We ran r2SCAN+rVV10 on monoclinic zinc gallium tin nitride (ZnGa2SnN4) (space group #6) and found that its hole effective mass (harmonic mean over directions) is 0.326 m₀.